Calculated properties

* the product complex of the gas-phase abstraction WOF4 + H → WOF3 + HF, doublet: PBE0-D3(BJ)//ωB97X-D3(BJ) (remark: not checked against measurements; strong spin-orbit coupling is left out) 298 K enthalpy referenced to the isolated reactants -65.2 kJ mol⁻¹
* H interstitial within a freestanding 2H-MoTe<sub>2</sub> monolayer: r2SCAN+rVV10 most stable charge state for E<sub>F</sub> at midgap 1 e
* reaction HfCl<sub>3</sub>(OH)(g) + e⁻ → HfCl<sub>2</sub>(OH)⁺(g) + Cl⁻(g) + e⁻: ωB97M-V//ωB97X-D3(BJ) (remark: not checked against measurements) thermodynamic threshold (T = 0 K) 9.03 eV
* organosilicate glass (SiCOH) with 25% of the bridging O atoms replaced by CH<sub>2</sub> (Si<sub>32</sub>C<sub>16</sub>O<sub>48</sub>H<sub>32</sub> supercell), reaction Si-O + HCl → Si-Cl + H-O of one molecule with one Si-O bond, at one 1.63 Å bond picked for a low product, with the attacked Si bonded to 3 O and 1 C, and the leaving O to 2 Si at an angle of 148° to the bond: PBE0-D3(BJ) on r2SCAN+rVV10 geometries (remark: the same calculation in r2SCAN+rVV10 missed its lab check on reaction energies; the glass is a bond-switching model) reaction energy relative to the gas-phase molecule and the pristine glass (negative = exothermic) 0.00 eV
* t-hafnia, P dopant on an O site: r²SCAN (remark: this charge state isn't settled) closest phosphorus–oxygen distance, charge state +7 1.66 Å, off-center displacement of P (charge state +7) 1.64 Å, closest phosphorus–hafnium distance, charge state -1 2.39 Å, off-center displacement of P (charge state -1) 0.33 Å
* vapor-phase Sn(CF<sub>3</sub>) splitting into one tin atom and CF<sub>3</sub>: ωB97M-V//ωB97X-D3(BJ) (remark: not checked against measurements; an atom's spin-orbit lowering may be too small) bond strength (BDE, 0 K) 2.37 eV
* clean W(110) surface, reaction Mo(MeCp)(CO)2(NO) → O* + C8H7MoNO2* (Mo(MeCp)(CO)2(NO) = dicarbonyl(methylcyclopentadienyl)(nitrosyl)molybdenum) at a full inhibitor layer of butanethiol (bound by BuSH → C4H9* + S* + ½ H2; 2.7 per nm²), 1.48 nm² cell, gas at 10 Pa: transition-state theory on optB88-vdW//r2SCAN+rVV10 (remark: not checked against measurements; from a constrained structure, not a true saddle; its electronic state is in doubt; the inhibitors move aside, over an unknown barrier; the top may be a constrained point on the way into the layer; with estimated vibrations) log10 of the site-normalized net reaction rate in s⁻¹ at 150 °C, with competing channels neglected -1.6, log10 of the site-normalized net reaction rate in s⁻¹ at 250 °C, with competing channels neglected -1.7, log10 of the site-normalized net reaction rate in s⁻¹ at 350 °C, with competing channels neglected -1.7
* rock salt scandium nitride (Fm-3m, cubic): RPBE//rev-vdW-DF2 (remark: not checked against measurements) formation energy per atom -1.72 eV atom⁻¹ [observed: formation enthalpy -285 kJ/mol, or -1.48 eV/atom (298 K)]
* tantalum nitride (P-6m2, hexagonal), W interstitial migration: HSE06 on r2SCAN geometries (remark: not checked against measurements; a hybrid on so coarse a k-mesh is unreliable in a metal) migration barrier within the (001) plane 2.05 eV
* clean Pt(111) surface, one impact of a neutral 6.8 eV Xe atom, incident at 45° from the normal, on a line that passes 1.17 Å from Pt at the top and 1.94 Å from Pt at the top, slab at 0 K, depths below the host's highest atom, negative above it: r2SCAN molecular dynamics (remark: one trajectory, not a mean) rise in potential energy 1.3 fs into the simulation -0.07 eV, rise in potential energy 24 fs into the simulation -0.11 eV, rise in potential energy 44.4 fs into the simulation -0.10 eV, rise in potential energy 64.9 fs into the simulation 0.07 eV, rise in potential energy 85.9 fs into the simulation 0.62 eV, rise in potential energy 108.7 fs into the simulation 2.40 eV
* clean Ru(0001) surface, reaction Ru(EtCp)(dmpd) → C14H19Ru* + H* (by C-H scission; Ru(EtCp)(dmpd) = (2,4-dimethylpentadienyl)(ethylcyclopentadienyl)ruthenium) at a full inhibitor layer of pyridine (bound by pyridine → pyridine*; 2.5 per nm²), less one molecule per cell,, 1.57 nm² cell: r2SCAN+rVV10 (remark: an unconfirmed saddle) Bader atomic charge of the Ru atom taking part in the reaction, at the transition state 0.06 e, Bader atomic charge of the C atom taking part in the reaction, at the transition state -0.12 e, Bader atomic charge of the H atom taking part in the reaction, at the transition state 0.00 e
* gaseous Co(CO)2(NO)(NCMe), name: (acetonitrile)dicarbonyl(nitrosyl)cobalt: ωB97M-V//ωB97X-D3(BJ) (remark: not checked against measurements; spin-contaminated; the ion is at best metastable) adiabatic electron affinity EA_ad 0.13 eV, vertical detachment energy of the anion 0.79 eV
* diamond cubic Si (Fd-3m), In on Si's site next to interstitial Na, charge 0, atom: Si with 3 Si at 2.33 to 2.40 Å, 1 In at 2.61 Å and 1 Na at 2.81 Å, 2.6 Å from the defect: HSE06 ΔSCF on r2SCAN geometries (remark: such values missed their lab check; one k-point can split like atoms by about 0.3 eV; the frozen core may make Si's shifts 10 to 20% too large) Si 2p core-level shift relative to the perfect crystal -0.44 eV
* adsorbate-free TiN(100) paired with non-crystalline Al<sub>2</sub>O<sub>3</sub> bearing 7.2 OH per square nanometre, initial uptake of dicarbonyl(methylcyclopentadienyl)(nitrosyl)molybdenum after the inhibitor acetic acid (100 Pa; a full layer wherever it stays), precursor at 10 Pa: transition-state theory on r2SCAN+rVV10 (no better than guessing on published processes) (remark: this method missed its lab check on sticking probabilities; first steps on ideal surfaces, not a film's selectivity; one patch of a glass that a learned potential made; the slab has a lower form; this approach missed its lab check on selectivity; uptake on Al2O3 is rough; uptake on TiN(100) is rough) log10 of the uptake rate ratio, TiN(100) versus Al<sub>2</sub>O<sub>3</sub>, 150 °C -10.3, log10 of the uptake rate ratio, TiN(100) versus Al<sub>2</sub>O<sub>3</sub>, 250 °C -8.6, log10 of the uptake rate ratio, TiN(100) versus Al<sub>2</sub>O<sub>3</sub>, 350 °C -7.4
* hydrogen interstitial (H_i) in a-In-Ga-Zn-O with In:Ga:Zn = 3:1:2, mean over sites: r²SCAN (remark: a learned potential made the glass; not checked against measurements; leaves out levels buried in the valence band, so may be too shallow; some of its traps are shallow in r2SCAN, and may ionise in a larger cell) filled Kohn-Sham defect level relative to the conduction band minimum (charge -1, as a hydroxyl beside two trapped electrons) -0.08 eV
* NEt3 adsorbed on bare β-Mo2N(001), coverage 0.69 per nm², intact: r2SCAN+rVV10 (remark: the surface is metastable, as it has a lower form) E<sub>def</sub>(surface) 0.14 eV, distortion energy of the adsorbate, E<sub>dist</sub>,ads 0.38 eV, adsorbate-slab interaction energy, excluding deformation energies -2.05 eV, change in nonlocal dispersion energy on adsorption -0.72 eV